## the reaction CH2C(C)CH2O* + O* → CH2C(C)CHO* + OH* on Ru(10-15)
optB88-vdW//rev-vdW-DF2 results
remark: the same calculation in rev-vdW-DF2 missed its lab check
activation energy relative to the separately adsorbed reactants: 1.55 eV

## the reaction MoO2I2* + H* → MoO2I* + HI* on Mo(321)
RPBE//rev-vdW-DF2 results
remark: only an estimate, as no saddle converged; the top lies below the separated reactants or products
activation energy relative to the separately adsorbed reactants: 1.95 eV